Li8NbO6 in P-1 | hybrid DFT (HSE06) | high-frequency dielectric constant ε_∞ 3.29 | index of refraction 1.81 | birefringence 0.022 | R (below E_g) 0.084 | clamped-ion polarisability 13.4 Å³ per formula unit
tetragonal Ba2InMoO6 in No. 139 | r²SCAN+U and HSE06 | high-frequency dielectric constant ε_∞ 4.60 | ionic permittivity 21.8 | index of refraction 2.14 | birefringence 0.016 | R (below E_g) 0.132 | clamped-ion polarisability 18.4 Å³ per formula unit
tetragonal BCu2InS4 in No. 82 | hybrid DFT (HSE06) | high-frequency dielectric constant ε_∞ 6.70 | index of refraction 2.59 | birefringence 0.018 | R (below E_g) 0.196 | clamped-ion polarisability 21.9 Å³ per formula unit
monoclinic BaCaGeO4 in No. 11 | hybrid DFT (HSE06) | high-frequency dielectric constant ε_∞ 3.04 | index of refraction 1.74 | birefringence 0.055 | R (below E_g) 0.074 | clamped-ion polarisability 10.9 Å³ per formula unit